Computed values

hybrid DFT (HSE06) gives the point defect Pd_{Si} in 4H-SiC (4H polytype, charge +1, spin 1/2, on the hexagonal site of Si, about C3v symmetry, nucleus: C with 4 Si at 1.88 to 1.89 Å, 2.95 Å from the atom with the most spin, mean of 3 alike) a ¹³C isotropic hyperfine parameter a_iso of 10.0 MHz, a dipolar ¹³C hyperfine coupling constant T (A∥ = a_iso + 2T) of 2.61 MHz, a N↑ − N↓ in the atom's Voronoi cell of 0.024 electrons, an integrated s spin density inside the atomic PAW sphere of 0.002 electrons and a net p-electron spin within the atom's projector augmented-wave sphere of 0.013 electrons. r2SCAN on HSE06 geometries predicts that S on C's site next to S on C's site in C (Fd-3m) (charge +1, spin 1/2, about C2h symmetry, nucleus: C with 4 C at 1.51 to 1.56 Å, 2.56 Å from the atom with the most spin, mean of 4 alike) (remark: in a test radical the isotropic part was over 25% off the all-electron value) has a ¹³C isotropic hyperfine parameter a_iso of 9.84 MHz and a dipolar ¹³C hyperfine coupling constant T (A∥ = a_iso + 2T) of 1.71 MHz.